First-principles data

* C8H24AsGaSi2 (space group P-1): r2SCAN+rVV10 shifted to the HSE06 gap index of refraction at 27° to the b-axis for a wavelength of 589 nm 1.73, refractive index n for 589 nm light polarised nearly normal to the b–c plane 1.75, RI at 589 nm (38° from the c axis) 1.78
* GdTbCu2O2Te2 (space group P4mm): r2SCAN shifted to the HSE06 gap n$_{⊥c}$ (λ = 589 nm) 3.11, RI at 589 nm (along c) 3.03
* LiSrNb$_2$O$_6$F (space group I$\bar{4}$m2): r2SCAN shifted to the HSE06 gap n$_{⊥c}$ (λ = 589 nm) 2.00, RI at 589 nm (along c) 1.97
* Ni2CrV3(PO4)6 (space group P1): r2SCAN+U shifted to the HSE06 gap RI at 589 nm (17° from the c axis) 1.54, real part of the refractive index at 589 nm with the electric field 44° off the a axis 1.72, index of refraction at 45° to the b-axis for a wavelength of 589 nm 1.79
* KLi2Bi3S6 (space group C2/m): r2SCAN shifted to the HSE06 gap + spin-orbit coupling real part of the refractive index at 589 nm with the electric field 31° off the a axis 3.15, RI at 589 nm (43° from the c axis) 3.74, RI at 589 nm (along b) 3.86
* Mg2FeWO6 (space group P21/c): r2SCAN+U shifted to the HSE06 gap RI at 589 nm (54° from the c axis) 2.30, real part of the refractive index at 589 nm with the electric field 21° off the a axis 2.35, RI at 589 nm (along b) 2.39
* Pb$_2$VO(PO$_4$)$_2$ (space group P2$_1$/c): r2SCAN+U shifted to the HSE06 gap RI at 589 nm (3° from the c axis) 1.87, RI at 589 nm (along b) 1.88, refractive index n for 589 nm light polarised nearly normal to the b–c plane 1.98
* Cs2Au2Se3 (space group C2/c): r2SCAN+rVV10 shifted to the HSE06 gap RI at 589 nm (along b) 2.50, RI at 589 nm (22° from the c axis) 2.62, real part of the refractive index at 589 nm with the electric field 22° off the a axis 2.90